First-principles data

According to DFT-r2SCAN, NdBiP2O8 in I-4m2 has an energy offset between the first and second valence bands of 0.28 eV.

At the r²SCAN+rVV10 level, La4AsSe3 in I4/mmm shows an ωp of 4.75 eV, a vF,rms of 7.21 ×10⁵ m/s, a ρλ of 16.1 ×10⁻¹⁶ Ω m², an ωp,min of 4.50 eV, a largest principal plasma frequency of 4.87 eV and a best-axis ρλ of 15.2 ×10⁻¹⁶ Ω m².

According to DFT-r2SCAN, Ti3Zn2 in I4/mmm has a calculated Eg of 0.0 eV.

According to r²SCAN+rVV10, TiCr2Se6 in C2/m has an elastic modulus c46 of 14.1 GPa.